Within r2SCAN+rVV10, a single Nb adatom on the W(110) surface is found to have a shortest distance to an W atom at the most stable adsorption site of 2.53 Å, an elevation above the unadsorbed surface's outermost atom at the energetically lowest site of 1.93 Å, a net Bader charge at the lowest-energy adsorption site of 0.40 e and a magnitude of the Hirshfeld atomic spin population N↑ − N↓ of the adatom at the minimum-energy site of 0.00 μ_B.